Simulation summary

Within r2SCAN ΔSCF, an In atom (with a share of the trapped electrons; neighbours O at 2.07, 2.09 and 2.20 Å; nearest metal In at 2.71 Å; 3.1 Å from the defect) at an O vacancy holding one H (charge -1; as H on metal; the missing O was bonded to 3 In and 1 Ga; nearest metals In at 2.0 Å, Ga at 2.1 Å, In at 2.5 Å, In at 3.3 Å and In at 3.6 Å) in amorphous InGaO_x (In/Ga = 3/1) (remark: not checked against measurements; a learned potential made the glass; it may ionize in a larger cell; metals trap two of the electrons, and in HSE06 such forms are almost never as stable as charge +1; includes a lasting rearrangement of the glass; without the cell's charged background, about 0.2 eV higher per unit of positive charge) is found to have an E$_{B}$(In 3d) − ⟨E$_{B}$(In 3d, defect-free film)⟩ of -0.71 eV.
Within r2SCAN ΔSCF, an In atom (with a share of the trapped electrons; neighbours O at 2.08, 2.11, 2.24 and 2.27 Å; nearest metal In at 2.81 Å; 5.21 Å from the defect) at interstitial H (charge -1; as a hydroxyl; nearest metals In at 2.6 Å, In at 2.6 Å, Ga at 2.7 Å, Zn at 2.8 Å and In at 3.1 Å) in amorphous multicomponent oxide with In, Ga and Zn cations in a mole ratio of 3:1:2 (remark: not checked against measurements; a learned potential made the glass; it may ionize in a larger cell; metals trap two of the electrons, and in HSE06 such forms are almost never as stable as charge +1; without the cell's charged background, about 0.2 eV higher per unit of positive charge) is found to have an E$_{B}$(In 3d) − ⟨E$_{B}$(In 3d, defect-free film)⟩ of -0.25 eV.